Within transition-state theory on r2SCAN+rVV10, the reaction N-H* + W(NtBu)2(NMe2)2 → N-W(NtBu)(NHtBu)(NMe2)2* (addition across a double bond) on β-Si₃N₄(0001) slab with 6.0 NH₂ and 6.0 NH surface sites per nm² (calculated in a cell of 1.50 square nanometers) (remark: not checked against measurements) is found to have a log10 k for the surface reaction of the adsorbed reactant (k in s⁻¹, 100 °C) of -10.2, a log10 k for the surface reaction of the adsorbed reactant (k in s⁻¹, 200 °C) of -5.3, a log10 k for the surface reaction of the adsorbed reactant (k in s⁻¹, 300 °C) of -2.1 and a log10 k for the surface reaction of the adsorbed reactant (k in s⁻¹, 400 °C) of 0.1.
The reaction AlMe2(OiPr) → AlMe(OiPr)* + Me* (dissociative adsorption) on clean Al(111) (cell cross-section 1.10 nm² parallel to the surface) was studied in transition-state theory on RPBE//r2SCAN+rVV10 (remark: r2SCAN+rVV10 missed its lab check on barriers), where its log10 k (s⁻¹) for barrier crossing from the adsorbed state, 100 °C equals 4.2, its log10 k (s⁻¹) for barrier crossing from the adsorbed state, 200 °C equals 6.0, its log10 k (s⁻¹) for barrier crossing from the adsorbed state, 300 °C equals 7.2 and its log10 k (s⁻¹) for barrier crossing from the adsorbed state, 400 °C equals 8.1.